Simulation summary

## Hf₂RuSi₂ in P4/mbm, (100) surface, 15.6 Å slab
r2SCAN+SOC results
remark: doubtful: it includes the strain energy of another functional's geometry
surface energy γ: 2.46 J m⁻²

## Ru₅PdGa₆ in Immm, (001) surface, 19.1 Å slab
vdW-DF3-opt1 results
remark: doubtful: it includes the strain energy of another functional's geometry
surface energy γ: 2.00 J m⁻²

## MgCdZnSe3 in P63mc, (10-10) surface, 3.6 Å film
r²SCAN results
surface energy γ: 0.32 J m⁻²

## Sc₃Ir₂Cu in P4/mmm, (110) surface, 6.7 Å slab
BEEF-vdW results
remark: doubtful: it includes the strain energy of another functional's geometry
surface energy γ: 1.54 J m⁻²

## Ti₃Ru in Immm, (100) surface, 9.2 Å slab
SG4 results
remark: doubtful: it includes the strain energy of another functional's geometry
surface energy γ: 2.58 J m⁻²

## TaMo6 in R-3m, (0001) surface, 19.1 Å film
PET-MAD-S 1.6 (machine-learned potential) results
surface energy γ: 3.35 J m⁻²

## CdHg2S3 in Imm2, (100) surface, 12.4 Å film
HSE06 results
surface energy γ: 0.26 J m⁻²

## La3Al3Si in Imm2, (010) surface, 4.4 Å film
HSE06 results
remark: doubtful: it includes the strain energy of another functional's geometry
surface energy γ: 1.13 J m⁻²